crystal	space group	case	method	remark	defect formation energy [eV]
BaLaPt8B2	P6/mmm	neutral B antisite on the Pt site (B_{Pt}) (6-fold site), 36-atom cell, μ_i = μ_i(pure element)	HSE06	doubtful: it includes the strain energy of another functional's geometry	2.0
Sc3S2	R-3m	neutral interstitial Ar atom (Ar_{i}), 35-atom host supercell, Sc-rich regime	vdW-DF3-opt2	doubtful: it includes the strain energy of another functional's geometry	3.4
Ga2Al5Sb7	R3m	neutral Ga vacancy defect (v_{Ga}) (site 2 of 2), 42-atom cell, μ_i = μ_i(pure element)	HSE06	doubtful: it includes the strain energy of another functional's geometry	3.2
Mg8YAg4	C2/m	neutral Mg antisite on the Ag site (Mg_{Ag}), 26-atom cell, μ_i = μ_i(pure element)	AM05	doubtful: it includes the strain energy of another functional's geometry	0.5
ZrWMo2S8	P-6m2	neutral Mo vacancy, 36-atom cell, from the pure elements	LDA	doubtful: it includes the strain energy of another functional's geometry	6.3
RaCd2P2	I4/mmm	neutral Cd interstitial (Cd_{i}), 25-atom cell, μ_i = μ_i(pure element)	MS-PBEl	-	3.8
Ti7CN6	C2/m	neutral Ti vacancy (site 3 of 4), 42-atom cell, from the pure elements	r2SCAN+rVV10	-	3.3
LaBiO3	P21/c	neutral O interstitial, 40-atom cell, from the pure elements	PBEsol	-	0.0
Hf6RuGa2	P-62m	neutral Hf antisite on the Ga site (Hf_{Ga}), 27-atom cell, μ_i = μ_i(pure element)	PET-OMAD-S (machine-learned potential)	-	1.4
KVS2O8	R-3	neutral S interstitial (S_{i}), 36-atom cell, μ_i = μ_i(pure element)	r2SCAN+D3(BJ)	-	3.7
Cs2CaH4	I4/mmm	neutral Ca interstitial (Ca_{i}), 35-atom cell, μ_i = μ_i(pure element)	PET-OMat-S (machine-learned potential)	-	2.4
Cs2PtH4	P4_2/mnm	neutral H vacancy defect (v_{H}) (site 2 of 2), 28-atom cell, μ_i = μ_i(pure element)	PBEsol	-	1.6